First-principles data

1. cubic perovskite PbTiO$_3$, started as Pmmm: DFT-LDA (remark: doubtful: it includes the strain energy of another functional's geometry) energy relative to the Pm-3m structure 0.05 meV/atom